* TiN(111) slab capped by a complete layer of NH in place of the next N plane, surface N atom (bonded to 3 Ti, and to Zr of the adsorbate; level with the adsorbate-free surface's top heavy atom) beside the adsorbed product of the step N-H* + ZrCl4 → N-ZrCl3* + HCl, coverage = 1.08/nm2: r2SCAN+rVV10 (remark: an idealized termination; the product may have lower forms) shortest N–Ti bond 1.98 Å, d_max(N–Ti) 2.03 Å, N(surface)-Zr(adsorbate) bond distance 2.11 Å